Calculated properties

Crystal & Space group & Case & Functional & Remark & Result \\
\hline
IrAl & Pm$\bar{3}$m & suspended (111)-oriented film, 0.78 nm in thickness,, 9 atomic planes thick, aluminum outermost on each side & DFT-r2SCAN & - & N(E$_F$) 0.379 states/(eV atom) \\
MoSi$_2$ & I4/mmm & suspended (110)-oriented film, 1.81 nm in thickness,, thickness: 8 atomic layers, adsorbate: H (ordered, top side only), coverage: 5.6 atoms/nm² & DFT-r2SCAN & - & DOS at E$_F$ per conductor atom 0.179 states/(eV atom) \\
TaN & P$\bar{6}$m2 & suspended (0001)-oriented film, 2.16 nm in thickness,, 15 atomic planes thick, tantalum outermost on each side & PBEsol on rescaled r2SCAN geometries & functionals differ widely on its moments & N(E$_F$) 0.208 states/(eV atom) \\
CuAl$_2$ & I4/mcm & freestanding [110]-oriented nanowire, 0.95 nm in diameter,, modeled as a periodic Al$_{28}$Cu$_{14}$ cell of 42 atoms & DFT-r2SCAN & - & N(E$_F$) 0.341 states/(eV atom) \\
CoSi2 & Fm-3m & free-standing 0.71 nm thick (100) film, 5 atomic layers, both faces Si-terminated & DFT-r2SCAN & - & N(E$_F$) 0.369 states/(eV atom) \\
TiN & Fm$\bar{3}$m & randomly distributed substitutional O on N sites, c = 5.8/100 per lattice site, or 12% relative to N sites only & r2SCAN on PBEsol geometries & - & N(E$_F$) 0.39 states/(eV atom) \\
NiSi & Pnma & randomly distributed O interstitials, 3.1 defects per 100 lattice sites & DFT-PBEsol & a cell changed shape, which a film might not allow & N(E$_F$) 0.28 states/(eV atom) \\
RhAl & Pm$\bar{3}$m & randomly distributed substitutional Ru on Rh sites, c = 11.8/100 per lattice site, or 24% relative to Rh sites only & r2SCAN on PBEsol geometries & - & N(E$_F$) 0.16 states/(eV atom) \\
Ru & P6$_3$/mmc & suspended (0001)-oriented film, 1.07 nm in thickness,, thickness: 5 atomic layers, adsorbate: F (ordered, top side only), coverage: 7.9 atoms/nm² & DFT-r2SCAN & - & DOS at E$_F$ per conductor atom 1.02 states/(eV atom) \\
Rh & Fm$\bar{3}$m & suspended (100)-oriented film, 1.33 nm in thickness,, 7 ML thick & RPBE on rescaled r2SCAN geometries & - & N(E$_F$) 1.45 states/(eV atom) \\
RhSi & P213 & free-standing 0.84 nm diameter [100] nanowire, 20 atoms per repeat, as Rh10Si10 & PBEsol on rescaled r2SCAN geometries & - & N(E$_F$) 0.446 states/(eV atom) \\
CoSi & P2$_1$3 & randomly distributed substitutional Ge on Si sites, c = 3.1/100 per lattice site, or 6% relative to Si sites only & LDA on PBEsol geometries & - & N(E$_F$) 0.17 states/(eV atom) \\
NiAl & Pm$\bar{3}$m & randomly distributed C interstitials, 11.8 per 100 host sites, initial site from a DFT search & LDA on PBEsol geometries & the interstitials may not be on their most stable site; many interstitials left their starting site; the lattice partly rebuilt itself on relaxing; a cell changed shape, which a film might not allow; not fully relaxed & N(E$_F$) 0.36 states/(eV atom) \\
Ta & Im-3m & free-standing 0.66 nm thick (100) film, 4 atomic layers & RPBE on rescaled r2SCAN geometries & - & N(E$_F$) 0.987 states/(eV atom) \\
Al$_3$Nb & I4/mmm & randomly distributed substitutional Nb on Al sites, D0_22 phase, defects on 16% of Al sites, or 12.0 per 100 total sites & r2SCAN on PBEsol geometries & - & N(E$_F$) 0.37 states/(eV atom) \\
Ir & Fm$\bar{3}$m & suspended (111)-oriented film, 1.11 nm in thickness,, thickness: 5 atomic layers, adsorbate: H (ordered, top side only), coverage: 7.8 atoms/nm² & PBEsol on rescaled r2SCAN geometries & - & DOS at E$_F$ per conductor atom 1.01 states/(eV atom) \\
MoP & P$\bar{6}$m2 & freestanding [0001]-oriented nanowire, 1.18 nm in diameter,, modeled as a periodic Mo$_{12}$P$_{12}$ cell of 24 atoms & PBEsol on rescaled r2SCAN geometries & - & N(E$_F$) 0.701 states/(eV atom) \\
Cu & Fm$\bar{3}$m & randomly distributed substitutional Si on Cu sites, 12.0 defects per 100 lattice sites & DFT-PBEsol & - & N(E$_F$) 0.30 states/(eV atom) \\
WC & P$\bar{6}$m2 & suspended (11$\bar{2}$0)-oriented film, 1.75 nm in thickness,, 12 ML thick & PBEsol + non-self-consistent spin-orbit coupling on rescaled r2SCAN geometries & functionals differ widely on its moments & N(E$_F$) 0.268 states/(eV atom) \\
TaAs & I41md & free-standing 0.59 nm thick (001) film, 4 atomic layers, unlike faces with the top one Ta-terminated & RPBE on rescaled r2SCAN geometries & - & N(E$_F$) 0.694 states/(eV atom) \\
NbP & I4$_1$md & suspended (112)-oriented film, 0.44 nm in thickness,, thickness: 4 atomic layers, surfaces: nonequivalent, top termination: Nb & PBEsol on rescaled r2SCAN geometries & - & N(E$_F$) 0.134 states/(eV atom) \\
RuAl & Pm$\bar{3}$m & randomly distributed substitutional S on Al sites, c = 6.1/100 per lattice site, or 12% relative to Al sites only & DFT-PBEsol & - & N(E$_F$) 0.64 states/(eV atom) \\
Os & P6$_3$/mmc & suspended (11$\bar{2}$0)-oriented film, 0.41 nm in thickness,, 3 ML thick & PBEsol on rescaled r2SCAN geometries & functionals differ widely on its moments & N(E$_F$) 1.37 states/(eV atom) \\
NiSi$_2$ & Fm$\bar{3}$m & freestanding [100]-oriented nanowire, 0.61 nm in diameter,, modeled as a periodic Ni$_4$Si$_8$ cell of 12 atoms & RPBE on rescaled r2SCAN geometries & partly reconstructed from the ideal cut; run without spin, though it may be magnetic & N(E$_F$) 0.663 states/(eV atom) \\
Al & Fm$\bar{3}$m & randomly distributed N interstitials, 12.0 defects per 100 lattice sites & LDA on PBEsol geometries & - & N(E$_F$) 0.35 states/(eV atom) \\
Au & Fm$\bar{3}$m & freestanding [110]-oriented nanowire, 0.73 nm in diameter,, 7 atoms per unit cell & RPBE on rescaled r2SCAN geometries & - & N(E$_F$) 0.276 states/(eV atom) \\
Al$_3$Ti & I4/mmm & randomly distributed substitutional Ti on Al sites, D0_22 phase, defects on 4% of Al sites, or 3.1 per 100 total sites & DFT-PBEsol & - & N(E$_F$) 0.50 states/(eV atom) \\
TiSi$_2$ & Fddd & Ti lattice sites left vacant at random, c = 6.2/100 per lattice site, or 19% relative to Ti sites only & DFT-PBEsol & - & N(E$_F$) 0.43 states/(eV atom) \\
TaP & I41md & free-standing 0.65 nm thick (112) film, 6 atomic layers, unlike faces with the top one Ta-terminated & DFT-r2SCAN & magnetic here, unlike the bulk, perhaps spuriously; functionals differ widely on its moments & N(E$_F$) 0.465 states/(eV atom) \\
W$_5$Si$_3$ & I4/mcm & randomly distributed substitutional W on Si sites, c = 6.2/100 per lattice site, or 17% relative to Si sites only & r2SCAN on PBEsol geometries & - & N(E$_F$) 0.55 states/(eV atom) \\
Nb & Im$\bar{3}$m & suspended (100)-oriented film, 1.83 nm in thickness,, 11 ML thick & RPBE on rescaled r2SCAN geometries & - & N(E$_F$) 1.20 states/(eV atom) \\
Al$_3$Sc & Pm$\bar{3}$m & freestanding [111]-oriented nanowire, 0.93 nm in diameter,, modeled as a periodic Al$_{21}$Sc$_7$ cell of 28 atoms & RPBE on rescaled r2SCAN geometries & run without spin, though it may be magnetic & N(E$_F$) 0.625 states/(eV atom) \\